Compound  Functional  Remark  Result
Al(CH$_{2}$CHCH$_{2}$)(C$_{2}$H$_{5}$)$_{2}$* → Al(C$_{2}$H$_{5}$)$_{2}$* + CH$_{2}$CHCH$_{2}$* on Al/Ni-terminated NiAl(110)  harmonic transition-state theory on RPBE//rev-vdW-DF2  the reactant is unbound in this method, so this means little  log10 of the forward rate constant in s⁻¹ at 200 °C 12.9; log10 of the forward rate constant in s⁻¹ at 300 °C 12.9; log10 of the forward rate constant in s⁻¹ at 400 °C 13.0
reaction SiH$_{2}$N(CH$_{3}$)$_{2}$* → N(CH$_{3}$)$_{2}$* + SiH$_{2}$* on Ru/Si-terminated CsCl-type RuSi(110)  harmonic transition-state theory on optB88-vdW//rev-vdW-DF2  the same calculation in rev-vdW-DF2 missed its lab check on barriers; the saddle has no imaginary mode on a rigid slab  log10 of the forward rate constant in s⁻¹ at 200 °C 2.2; log10 of the forward rate constant in s⁻¹ at 300 °C 4.2; log10 of the forward rate constant in s⁻¹ at 400 °C 5.6; log10 of the reverse rate coefficient in s⁻¹ per surface site at 300 °C, for unit coverages of the reacting species 11.4
SiN* + * → N* + Si* on Mo(110), with * a surface site  harmonic transition-state theory on RPBE//rev-vdW-DF2  -  log10 of the forward rate constant in s⁻¹ at 200 °C 10.2; log10 of the forward rate constant in s⁻¹ at 300 °C 10.6; log10 of the forward rate constant in s⁻¹ at 400 °C 11.0; log10 of the reverse rate coefficient in s⁻¹ per surface site at 300 °C, for unit coverages of the reacting species 6.3
elementary step *HF → *F + *H on the Co/Si-terminated (100) surface of CoSi  harmonic transition-state theory on r²SCAN+rVV10//rev-vdW-DF2  the same calculation in rev-vdW-DF2 missed its lab check on barriers; the slab's lower magnetic state isn't used  log10 of the forward rate constant in s⁻¹ at 200 °C 7.3; log10 of the forward rate constant in s⁻¹ at 300 °C 8.0; log10 of the forward rate constant in s⁻¹ at 400 °C 8.6; log10 of the reverse rate coefficient in s⁻¹ per surface site at 300 °C, for unit coverages of the reacting species -1.4; log10 of the fraction of gas-phase collisions with the surface that lead to reaction at 300 °C -2.8